First-principles data

Within r²SCAN+rVV10, BiSbSe2 (space group P3m1) (remark: doubtful: it includes the strain energy of another functional's geometry) is found to have a ΔHf of -0.3 eV/atom. NiIn3 intermetallic (space group Pm-3m) was studied in r²SCAN (remark: doubtful: it includes the strain energy of another functional's geometry), where its ΔHf equals 0.2 eV/atom.